First-principles data

Task: estimate the CHGNet 0.3.0 (machine-learned potential) result for Na2CoFeF6 (C2/m, monoclinic).
Answer: lowest zone-center optical phonon frequency (negative if imaginary) 51.03 cm^-1

Task: estimate the r²SCAN result for cubic LaAlO3 (Pm-3m) (+2% biaxial strain in the (111) plane).
Answer: lowest zone-center optical phonon frequency (negative if imaginary) 121.2 cm^-1

Q: What does GGA-PBEsol give for La2O2Se (P-3m1, trigonal) (ε_biax = -0.5% in the (10-10) plane)?
A: The lowest zone-center optical phonon frequency (negative if imaginary) is 105.4 cm^-1, the average ε_∞ is 5.745 and the directionally averaged long-wavelength refractive index is 2.397.

Q: What does MACE-MPA-0 (machine-learned potential) give for CaZrTa2O8 (C2, monoclinic)?
A: The lowest zone-center optical phonon frequency (negative if imaginary) is 96.12 cm^-1.